DFT results

1. CoCu2Al3 (space group P3m1): PET-OMat-S (machine-learned potential) polycrystalline shear modulus in the Voigt-Reuss-Hill approximation 49.51 GPa, Hill-averaged Young's modulus 130.2 GPa, second-order elastic constant C11 176.0 GPa, second-order elastic constant C12 93.54 GPa, second-order elastic constant C13 66.13 GPa, second-order elastic constant C33 255.2 GPa
2. Ba6PdN (space group C2/m): PET-OMAD-S (machine-learned potential) polycrystalline shear modulus in the Voigt-Reuss-Hill approximation 8.47 GPa, Hill-averaged Young's modulus 20.96 GPa, VRH Poisson's ratio 0.237
3. Y5AgSeS3 (space group Cm): PET-MAD-S 1.6 (machine-learned potential) polycrystalline shear modulus in the Voigt-Reuss-Hill approximation 33.37 GPa, Hill-averaged Young's modulus 87.70 GPa, Γ-point frequency of the computational cell's topmost phonon branch 270.4 cm⁻¹, formation energy referenced to the C2/m phases of Y5AgSe4 and Y5AgS4 2.660 meV/atom, VRH Poisson's ratio 0.314, polycrystalline P-wave velocity 4.818 km/s
4. Ta5Nb2N7 (space group P-6m2, #187): PET-OMAD-S (machine-learned potential) polycrystalline shear modulus in the Voigt-Reuss-Hill approximation 195.5 GPa, Hill-averaged Young's modulus 484.3 GPa, second-order elastic constant C11 548.7 GPa, second-order elastic constant C12 178.1 GPa, second-order elastic constant C13 159.8 GPa, second-order elastic constant C33 694.5 GPa
5. Sn5Ge3Si4 (space group P3m1, #156): LDA polycrystalline shear modulus in the Voigt-Reuss-Hill approximation 33.82 GPa, Hill-averaged Young's modulus 85.97 GPa, second-order elastic constant C11 105.8 GPa, second-order elastic constant C12 49.68 GPa, second-order elastic constant C13 27.27 GPa
6. Ca4SbTe2Br (space group Cccm, #66): PET-MAD-S 1.6+D3(BJ) (machine-learned potential) polycrystalline shear modulus in the Voigt-Reuss-Hill approximation 26.32 GPa, Hill-averaged Young's modulus 63.70 GPa, Γ-point frequency of the computational cell's topmost phonon branch 235.6 cm⁻¹, VRH Poisson's ratio 0.210, polycrystalline P-wave velocity 4.173 km/s, v_t (polycrystal) 2.528 km/s
7. HfZr3Mo4Si4 (space group Pm, #6): SevenNet-l3i5 (machine-learned potential) polycrystalline shear modulus in the Voigt-Reuss-Hill approximation 53.97 GPa, Hill-averaged Young's modulus 145.2 GPa, Γ-point frequency of the computational cell's topmost phonon branch 363.6 cm⁻¹, formation energy referenced to the Pnma phases of HfMoSi and ZrMoSi 0.098 meV/atom, VRH Poisson's ratio 0.345, polycrystalline P-wave velocity 5.428 km/s
8. HfZr2Co3 (space group P-3m1, #164): r²SCAN (remark: doubtful) polycrystalline shear modulus in the Voigt-Reuss-Hill approximation 72.78 GPa, Hill-averaged Young's modulus 185.9 GPa, second-order elastic constant C11 234.8 GPa, second-order elastic constant C12 89.29 GPa, second-order elastic constant C13 92.45 GPa, second-order elastic constant C33 232.2 GPa